Computed values

According to RPBE//rev-vdW-DF2, hydrogen transfer to the surface (Si2H6* → SiH3SiH2* + H*) on Si-terminated TaSi2(10-12) with an initial Si adatom density of 11.8 nm⁻² (simulation cell of 1.53 nm² in the surface plane) (remark: the reactant is unbound in this method, so this means little) has a reaction barrier measured from the adsorbed reactant of 0.73 eV.

At the r²SCAN level, the 16 non-hydroxyl O atoms (those within 4 Å of the defect) at two interstitial H from a split H2 (charge 0; as one H on metal and a hydroxyl; the metals nearest to either H are In at 1.8 Å, Ga at 2.3 Å, In at 2.7 Å, In at 2.7 Å and In at 2.8 Å) in a-In-Ga-O (cation ratio In:Ga = 1:1) (remark: not checked against measurements; a learned potential made the glass) shows an average initial-state O 1s core-level binding energy shift relative to the same atoms in the defect-free structure of -0.04 eV.

At the LAK on r2SCAN geometries level, an O atom (bonded to 1 Ga and 3 Zn; 3.80 Å from the defect) at interstitial H (charge -1; as a hydroxyl; nearest metals Zn at 2.4 Å, Zn at 2.5 Å, Zn at 2.6 Å, Zn at 2.6 Å and Zn at 2.8 Å) in amorphous Ga-Zn oxide (Ga:Zn = 1:5) (remark: such values missed their lab check; a learned potential made the glass; it may ionize in a larger cell; metals trap two of the electrons, and in HSE06 such forms are almost never as stable as charge +1; includes a lasting rearrangement of the glass) shows a NQCC C_Q for ¹⁷O of 2.97 MHz.

At the HSE06 level, a substitutional Cr impurity at the Ti site (Cr_{Ti}) in rutile TiO2 (charge 0, spin 1, about C2 symmetry, nucleus: O with 2 Ti at 1.90 to 2.01 Å and 1 Cr at 1.93 Å, 1.93 Å from the atom with the most spin, mean of 2 alike) shows a smallest-magnitude principal value of the ¹⁷O hyperfine tensor of -1.72 MHz, a principal component of A(¹⁷O) with the second-largest magnitude of 2.40 MHz, a ¹⁷O HFC principal value Aii (greatest in magnitude) of 6.37 MHz and a core correction A1c to the ¹⁷O Fermi-contact hyperfine coupling of -0.38 MHz.